Within DFT-PBEsol, Y2CuO4 (I4/mmm) (at 6 GPa) is found to have a relative volume change of -3.438 %.

Within PBE+D3(BJ), ScAuH2F2 (R3m, #160) (pressure: 4.5 GPa) is found to have a relative volume change of -9.836 %.

Within DFT-PBEsol, YHfZr3AlN2 (P3m1, #156) (pressure: 5 GPa) is found to have a relative volume change of -3.805 %.

Within DFT-PBE, Cu2SSe (P-6m2, #187) (pressure: 3 GPa) is found to have a relative volume change of -3.809 %.

RuNiSi4 (R-3m, #166) (pressure: 4.5 GPa) was studied in DFT-PBEsol, where its relative volume change equals -2.547 %.

Nb5C2N3 (R-3m, #166) (pressure: 2 GPa) was studied in DFT-PBEsol, where its relative volume change equals -0.613 %.

LiCoOSe (R3m, #160) (pressure: 6 GPa) was studied in DFT-PBEsol, where its relative volume change equals -8.741 %.

Within DFT-PBEsol, GaAlN2 (R-3m) (at 12 GPa) is found to have a relative volume change of -4.313 %.

Within DFT (r2SCAN), Sb2S2Te (I4/mmm, #139) (pressure: 1.5 GPa) is found to have a relative volume change of -2.794 %.

SrAl2PbO6 (P4/mmm, #123) (pressure: 8 GPa) was studied in DFT-PBEsol, where its relative volume change equals -4.411 %.

InAlAsSb (R3m, #160) (pressure: 0.5 GPa) was studied in DFT-PBE, where its relative volume change equals -1.003 %.

InGaN2 (P3m1, #156) (pressure: 3 GPa) was studied in DFT-PBEsol, where its relative volume change equals -1.850 %.